First-principles data

fcc Rh(110) capped with a thin melt-quenched Rh<sub>2</sub>O<sub>3</sub> layer, layer of 45 atoms per nm², mean of 2 samples, 123 Å² surface cell | r2SCAN (remark: not checked against measurements; a learned potential made the layer) | k∥-conserving fraction of electron reflection: 0.27 | probability of electron reflection into another band: 0.51
fcc Ir(111) capped with a thin melt-quenched SiOCH layer, layer of 55 atoms per nm², mean of 2 samples, 102 Å² surface cell | r2SCAN (remark: not checked against measurements; a learned potential made the layer) | k∥-conserving fraction of electron reflection: 0.38 | probability of electron reflection into another band: 0.49